DFT results

phosphorus-doped oxide (PSG) with 1 P per 8 Si (Si32P4O74 cell), reaction P-O + H2S → P-SH + H-O of one molecule with one P-O bond, one low-TS site: 1.58 Å P–O bond, target P with 4 O nearest neighbours, departing O with 1 P and 1 Si nearest neighbours at an angle of 143° to the bond, at the saddle point
functional: r2SCAN+rVV10
remark: the glass is a bond-switching model; other bonds change too; the highest of 2 saddles; a higher saddle may lie on the way
separation between the P under attack and the departing O: 2.16 angstrom
P–S distance (attacked atom to the molecule's S): 2.09 angstrom
interatomic distance between the reacting molecule's S and the migrating H: 3.72 angstrom
d(O_leaving–H_transferred): 1.70 angstrom

vapor-phase ligand metathesis of WF6 with GeH4 giving WHF5 and GeH3F
functional: transition-state theory with Eckart tunneling on ωB97M-V//ωB97X-D3(BJ)
remark: not checked against measurements
log10 of the fraction of collisions leading to reaction at 100 °C (high-pressure limit): -23.0
log10 of the fraction of collisions leading to reaction at 200 °C (high-pressure limit): -18.8
log10 of the fraction of collisions leading to reaction at 300 °C (high-pressure limit): -16.1
log10 of the fraction of collisions leading to reaction at 400 °C (high-pressure limit): -14.2

amorphous indium zinc oxide with an atomic In:Zn ratio of 1:3, O atom (bonded to 1 In and 3 Zn; 2.90 Å from the defect) at an O vacancy holding one H (charge +1; as H on metal; the missing O was bonded to 1 In and 3 Zn; nearest metals Zn at 2.0 Å, Zn at 2.1 Å, In at 2.4 Å, Zn at 2.8 Å and Zn at 3.4 Å)
functional: r2SCAN meta-GGA
remark: such values missed their lab check; a learned potential made the glass
¹⁷O quadrupole coupling constant (C_Q): 0.80 MHz
asymmetry parameter η of the electric field gradient tensor: 0.64

monoclinic HfO2 (space group P21/c), In replacing Hf complexed with the H interstitial, N↑ − N↓ equivalent to 1 μB at q = -1 and 0 μB at q = -2, higher-lying local minimum at q = -1
functional: r2SCAN meta-GGA
remark: one charge is never the lowest (negative U); the pair isn't bound at some charges; from an extrapolated curve; such barriers missed their lab check, and real ones can be far lower
classical barrier to electron trapping by the defect in charge state -1, from configuration-coordinate curves: 0.01 eV

reaction Mo(N(CH3)2)4* → Mo(CH3NCH2)(N(CH3)2)3* + H* on Si-terminated tetragonal MoSi2(112) precovered with 6.1 Cl per nm², 1.65 nm² of surface per periodic cell
functional: harmonic transition-state theory on rev-vdW-DF2
remark: this method missed its lab check on clean surfaces' barriers; the surface itself rearranges; the layer rearranges into a higher form than its reference, and a lower one may exist; the search may have missed a lower arrangement of the layer; may include a further rebuilding of the surface; any barrier to entering the layer is left out; may be too fast, as any rise to the separated fragments isn't counted
base-10 logarithm of the reaction probability per incident gas molecule at 300 °C, if not blocked by the layer: -5.4

zircon-type HfO4Si, Co interstitial
functional: r2SCAN with HSE06 band edges
remark: a lower state may be missing; a further charge may be stable
highest thermodynamically stable charge state: 3 e
lower limit of the stable charge states: -3 e

ordered Mg0.5Zn0.5Se (space group P-4m2), P replacing Mg, atomically ordered alloy
functional: r2SCAN+rVV10 with HSE06 band edges
remark: the host's gap may be too narrow
charge-state transition level (+/0) referenced to the VBM: 1.76 eV
charge-state transition level (+/0) under the CBM: 1.18 eV
charge-state transition level (0/-) referenced to the VBM: 2.42 eV
charge-state transition level (0/-) under the CBM: 0.52 eV

rutile O2Sn, Pt replacing Sn, ground-state configuration in each charge state
functional: r2SCAN meta-GGA
remark: the supercell may bias an open shell's anisotropy; not checked against measurements
formation energy shift per percent of tensile biaxial (001) strain, q = +1, at EF = EV: 101 meV/%
linear coefficient of E_f(ε) for uniaxial stress in the [100] direction, ε > 0 in tension, charge state +1, εF at the VBM: 20 meV/%

bixbyite O3Sc2, Zr replacing Sc, Sc site in a shell of 6 O, mean radius 2.12 Å, charge states 0 and -1 with net moments of 1 μB and 0 μB respectively
functional: r2SCAN meta-GGA
remark: one charge is never the lowest (negative U); from an extrapolated curve; such barriers missed their lab check, and real ones can be far lower
ΔEb for e⁻ capture (Marcus), initial charge state 0: 0.18 eV

amorphous indium gallium oxide with an atomic In:Ga ratio of 1:1, In atom (bonded to 4 O; 2.45 Å from the defect) at interstitial H (charge +1; as a hydroxyl; nearest metals In at 2.4 Å, Ga at 2.4 Å, Ga at 2.5 Å, In at 2.6 Å and In at 3.8 Å)
functional: r2SCAN meta-GGA
remark: such values missed their lab check, which had only other elements; a learned potential made the glass
¹¹⁵In quadrupolar coupling constant C_Q: -226 MHz
asymmetry parameter η of the electric field gradient tensor: 0.50

Ti in place of one Si atom 0.7 Å below the Si/Ti-terminated TiSi(210) surface, axes b < c < a
functional: BEEF-vdW on rescaled rev-vdW-DF2 geometries
remark: the same calculation in rev-vdW-DF2 missed its lab check on pure metals
reaction energy ΔE for host + Ti(s) → Ti-substituted host + Si(s): 2.40 eV
E_seg (vs. equivalent site 5.0 Å deep, negative when this site is preferred): -0.26 eV

intergranular zinc diffusion along the Σ3(111)[1-10] symmetrical tilt boundary in fcc rhodium
functional: r2SCAN meta-GGA
remark: this method missed its lab check
ΔE_sub of Zn relative to the most stable Zn state there: 0.00 eV
energy of the Zn_Rh–V_Rh pair relative to the most stable Zn state there: 1.56 eV

zinc-blende GaP (space group F-43m), Cd replacing Ga complexed with Cd replacing Ga, charge -1, spin 1/2, about C2v symmetry, nucleus: P with 4 Ga at 2.36 to 2.37 Å, 7.72 Å from the atom with the most spin, mean of 2 alike
functional: PBEsol on HSE06 geometries
remark: the isotropic part lacks core polarization; in a test radical the isotropic part was over 25% off the all-electron value
A_iso(³¹P): 13.8 MHz
³¹P anisotropic hyperfine coupling constant b (A∥ = a + 2b): 11.6 MHz

α-Al2O3 (space group R-3c), Ni replacing Al, charge 0, spin 1/2, about C1 symmetry, nucleus: O with 3 Al at 1.83 to 1.93 Å and 1 Ni at 1.96 Å, 1.96 Å from the atom with the most spin
functional: r2SCAN on HSE06 geometries
remark: in a test radical the isotropic part was over 25% off the all-electron value
isotropic ¹⁷O hyperfine constant A_iso: -48.6 MHz
axial component of the ¹⁷O hyperfine tensor, (A∥ − A_iso)/2: -12.1 MHz

Ta(110) (clean surface), Mo atom (in C5MoO5; bonded to 5 C, and to 2 Ta of the surface) of the adsorbed product of the step Mo(CO)6 → Mo(CO)5* + CO*, areal coverage of 0.81 per square nanometer
functional: r2SCAN ΔSCF on r2SCAN+rVV10 geometries
remark: its lab check passed, but had no case like this; its calibration, in a metal, may not carry over; the product may have lower forms; less sure for a transition metal in a compound
Mo 3d5/2 core-level binding energy relative to EF (calibrated against one experimental peak): 227.88 eV

the reaction Si2H6* → SiH3SiH2* + H* on Si-terminated NbSi2(10-12) precovered with 9.1 Cl per nm², 1.53 nm² cell
functional: r2SCAN+rVV10//rev-vdW-DF2
remark: the same calculation in rev-vdW-DF2 missed its lab check on clean surfaces' barriers; the surface itself rearranges; the layer rearranges into a lower form than its reference; the layer rearranges into a higher form than its reference, and a lower one may exist; an adsorbed state may be short-lived; the layer has a lower arrangement that the search missed; counts from the reactant's rearranged layer; the top may be too high, as its layer is in a higher form than the reactant's; the search may have missed a lower arrangement of the layer; may include a further rebuilding of the surface; the barrier may be far too high, as the top wasn't joined to the reactant; getting through the layer probably has a higher barrier; no saddle, as the path falls straight to the products
maximum of the proposed path's energy profile (separately adsorbed products set to zero): 0.93 eV